First-principles data

r2SCAN+rVV10 run on GaN(10-10) passivated by one OH on each outermost Ga and one H on each outermost N, with 6.1 HCl per nm² adsorbed, cell area 0.99 nm² (remark: a rebuilt layer, which a real surface needn't reach) finished: mean QTAIM (Bader) atomic charge of added Cl bonded to 1 Ga = -0.63 e, r(Cl-Ga), average bond length for added Cl atoms bonded to 1 Ga = 2.175 Å
r2SCAN+rVV10 run on initially bare 4H-SiC(11-20) slab + 18.6 Cl nm⁻², cell area 1.07 nm² (remark: a rebuilt layer, which a real surface needn't reach) finished: mean QTAIM (Bader) atomic charge of added Cl bonded to 1 Si = -0.76 e, r(Cl-Si), average bond length for added Cl atoms bonded to 1 Si = 2.039 Å
r2SCAN+rVV10 run on initially bare Ru(10-10), after adsorbing 4.4 Br per nm², 0.92 nm² cell (remark: r2SCAN+rVV10's magnetism here may be an artefact) finished: mean QTAIM (Bader) atomic charge of added Br bonded to 2 Ru = -0.36 e, r(Br-Ru), average bond length for added Br atoms bonded to 2 Ru = 2.516 Å
r2SCAN+rVV10 run on bare buckled-dimer Ge(100), p(2×2) cell, following chlorine adsorption to 7.8 × 10¹⁴ cm⁻², cell area 1.28 nm² (remark: a rebuilt layer, which a real surface needn't reach) finished: mean QTAIM (Bader) atomic charge of added Cl bonded to 1 Ge = -0.52 e, r(Cl-Ge), average bond length for added Cl atoms bonded to 1 Ge = 2.153 Å
r2SCAN+rVV10 run on initially bare diamond(100), with symmetric dimers (2×1), after adsorbing 15.8 HF per nm², cell area 1.01 nm² (remark: r2SCAN+rVV10's magnetism here may be an artefact) finished: mean QTAIM (Bader) atomic charge of added F bonded to 1 H = -0.76 e, r(F-H), average bond length for added F atoms bonded to 1 H = 0.958 Å
r2SCAN+rVV10 run on a rearranged form of fluorinated wurtzite ZnO(10-10), with F, after adsorbing 4.5 HF per nm², 1.34 nm² cell (remark: a rebuilt layer, which a real surface needn't reach) finished: average Bader partial charge on added F with 3-fold Zn coordination and at least one bonded Zn more than 0.6 Å above it = -0.80 e, mean fluorine–zinc bond length for added fluorine that is 3-fold coordinated by zinc and sits over 0.6 Å below at least one of those atoms = 2.200 Å
r2SCAN+rVV10 run on AlN(0001), with OH on three in four of the top Al atoms and H2O on the rest, after adsorbing 6.0 HCl per nm², 1.00 nm² cell (remark: a rebuilt layer, which a real surface needn't reach; the polar slab has an unscreened field; the starting surface has a lower form) finished: mean QTAIM (Bader) atomic charge of added Cl bonded to 1 Al = -0.82 e, r(Cl-Al), average bond length for added Cl atoms bonded to 1 Al = 2.202 Å
r2SCAN+rVV10 run on initially bare α-Al2O3(0001), after replacing 5.1 O per nm² by S, cell area 1.37 nm² (remark: a rebuilt layer, which a real surface needn't reach) finished: mean QTAIM (Bader) atomic charge of added S bonded to 3 Al = -1.57 e, r(S-Al), average bond length for added S atoms bonded to 3 Al = 2.349 Å
r2SCAN+rVV10 run on initially bare hexagonal La2O3(0001), after adsorbing 3.3 HF per nm², 1.20 nm² cell (remark: a rebuilt layer, which a real surface needn't reach) finished: average Bader partial charge on added F with 4-fold La coordination and at least one bonded La more than 0.6 Å above it = -0.83 e, mean fluorine–lanthanum bond length for added fluorine that is 4-fold coordinated by lanthanum and sits over 0.6 Å below at least one of those atoms = 2.557 Å